{"compound": "clean Mo(110)", "system": "one impact of a neutral 35 eV Ar atom, normal incidence, aimed at a point 0.1 Å from the middle of the widest gap between the top atoms, trajectory passing 1.56 Å and 1.72 Å from two topmost Mo atoms, slab at 0 K, at peak force on the projectile", "method": "r2SCAN molecular dynamics", "remark": "one trajectory, not a mean", "force on the incident particle [eV/Å]": 30.9, "separation between the projectile and its nearest Mo neighbour [Å]": 1.69, "depth of the projectile relative to the highest host atom (positive below, negative above) [Å]": 0.62, "projectile kinetic energy E_k [eV]": 1.33}